compound, space group, system, method, remark, result
PtSe2, -, sheet, DFT (PBEsol), doubtful, directional harmonic mean hole mass ⟨1/mh*⟩⁻¹ 6.022 m_e
ordered AgCl0.6Br0.4, No. 71, -, GFN1-xTB (tight binding), -, directional harmonic mean hole mass ⟨1/mh*⟩⁻¹ 1.056 m_e
PZT 50/50, No. 123, -, DFT (PBEsol), -, directional harmonic mean hole mass ⟨1/mh*⟩⁻¹ 0.434 m_e
Bi2PbHfO6, Pmm2, -, DFT (PBE), -, directional harmonic mean hole mass ⟨1/mh*⟩⁻¹ 1.083 m_e
SrCaZr2O6, No. 25, -, DFT (PBE), doubtful, directional harmonic mean hole mass ⟨1/mh*⟩⁻¹ 1.880 m_e
cubic aluminum phosphide, -, -, TASK, -, directional harmonic mean hole mass ⟨1/mh*⟩⁻¹ 0.383 m_e
ordered Mg0.5Zn0.5Se, No. 115, -, DFT (PBE), -, directional harmonic mean hole mass ⟨1/mh*⟩⁻¹ 0.355 m_e
ordered BeI1.25Br0.75, No. 1, "(001) biaxial strain, ε = -0.5%", DFT (LDA), -, directional harmonic mean hole mass ⟨1/mh*⟩⁻¹ 2.979 m_e
KCaCO3F, No. 187, "(0001) biaxial strain, ε = -1%", vdW-DF-cx, doubtful, directional harmonic mean hole mass ⟨1/mh*⟩⁻¹ 1.387 m_e
Sn7ZnO8, No. 25, "(001) biaxial strain, ε = -1.5%", r2SCAN+D3(BJ), -, directional harmonic mean hole mass ⟨1/mh*⟩⁻¹ 1.849 m_e; average of the two in-plane principal stresses (tension taken as positive) -2.951 GPa
ordered In0.75Ga0.25P, No. 8, "(100) biaxial strain, ε = -1%", DFT (PBE), -, directional harmonic mean hole mass ⟨1/mh*⟩⁻¹ 0.151 m_e; E_strain 2.272 meV atom⁻¹; average of the two in-plane principal stresses (tension taken as positive) -1.435 GPa
tetragonal zirconia, -, "(100) biaxial strain, ε = -3%", RPBE, doubtful, directional harmonic mean hole mass ⟨1/mh*⟩⁻¹ 1.521 m_e
scandium tantalate, No. 4, -, DFT (PBEsol), doubtful, directional harmonic mean hole mass ⟨1/mh*⟩⁻¹ 3.323 m_e
yttrium oxytelluride, No. 139, "(001) biaxial strain, ε = -1%", DFT (PBE), -, directional harmonic mean hole mass ⟨1/mh*⟩⁻¹ 0.399 m_e
Tl2TeCl6, No. 225, "(001) biaxial strain, ε = -0.75%", DFT (LDA), doubtful, directional harmonic mean hole mass ⟨1/mh*⟩⁻¹ 4.692 m_e
ZrSn3S4Se4, P3m1, +1.2% biaxial strain in the (0001) plane, PBE+D3(BJ), doubtful: the gap is so narrow that the bands may be inverted, directional harmonic mean hole mass ⟨1/mh*⟩⁻¹ 0.271 m_e
MgCa2Zn2O5, No. 160, -, DFT (PBE), -, directional harmonic mean hole mass ⟨1/mh*⟩⁻¹ 0.982 m_e
Mg3Zn2O5, R-3m, -, DFT (LDA), -, directional harmonic mean hole mass ⟨1/mh*⟩⁻¹ 1.162 m_e
SnGeSb4Te8, -, "free-standing 2D crystal, uniaxial Δa/a0 = +2% at fixed transverse dimensions, with a the shortest lattice vector", rev-vdW-DF2, -, directional harmonic mean hole mass ⟨1/mh*⟩⁻¹ 0.436 m_e
Mo4S7Se, P3m1, -, DFT (r2SCAN), -, directional harmonic mean hole mass ⟨1/mh*⟩⁻¹ 0.899 m_e
ordered AlP0.2As0.8, No. 119, -, DFT (PBEsol), -, directional harmonic mean hole mass ⟨1/mh*⟩⁻¹ 0.246 m_e
InAlO3, No. 161, +1.5% strain applied along the [1-100] axis, DFT (PBEsol), doubtful, directional harmonic mean hole mass ⟨1/mh*⟩⁻¹ 2.778 m_e
ordered Sb2Se0.5Te2.5, No. 1, -, r2SCAN+D3(BJ), doubtful: the gap is so narrow that the bands may be inverted, directional harmonic mean hole mass ⟨1/mh*⟩⁻¹ 0.106 m_e
ordered In0.125Ga0.875Se, No. 156, +1.2% [1-100]/[0001] shear strain, RPBE+D3, -, directional harmonic mean hole mass ⟨1/mh*⟩⁻¹ 0.277 m_e
Ca2H2ClBr, No. 99, -, optB88-vdW, -, directional harmonic mean hole mass ⟨1/mh*⟩⁻¹ 0.853 m_e; Voigt–Reuss–Hill shear modulus 24.84 GPa; E_Hill 61.48 GPa; C11 92.88 GPa; C12 21.91 GPa
Sn2PO4Cl, No. 40, "(001) biaxial strain, ε = -1.6%", DFT (PBEsol), -, directional harmonic mean hole mass ⟨1/mh*⟩⁻¹ 0.626 m_e; E_strain 2.830 meV atom⁻¹; average of the two in-plane principal stresses (tension taken as positive) -1.425 GPa
InAl3P2As2, No. 160, external pressure of 4 GPa, DFT (PBEsol), -, directional harmonic mean hole mass ⟨1/mh*⟩⁻¹ 0.293 m_e
ordered Mg0.5Zn0.5O, No. 8, +2.4% strain applied along the [010] axis, DFT (PBEsol), -, directional harmonic mean hole mass ⟨1/mh*⟩⁻¹ 0.965 m_e; E_strain 2.251 meV atom⁻¹; longitudinal stress in uniaxial tension (+) or compression (−) 2.587 GPa
TlTcO4, I41/a, -, DFT (PBEsol), -, directional harmonic mean hole mass ⟨1/mh*⟩⁻¹ 1.127 m_e; Voigt–Reuss–Hill shear modulus 8.49 GPa; E_Hill 22.82 GPa; C11 33.69 GPa; C12 22.38 GPa
tungsten sulfoselenide, No. 187, -0.75% strain applied along the [11-20] axis, PBE+D3(BJ), -, directional harmonic mean hole mass ⟨1/mh*⟩⁻¹ 0.815 m_e; E_strain 0.767 meV atom⁻¹; longitudinal stress in uniaxial tension (+) or compression (−) -1.681 GPa
PbSrNF, R3m, -, GLLB-SC, doubtful, directional harmonic mean hole mass ⟨1/mh*⟩⁻¹ 2.970 m_e
Ge2N2O, No. 44, -, PBEsol+D3(BJ), -, directional harmonic mean hole mass ⟨1/mh*⟩⁻¹ 1.458 m_e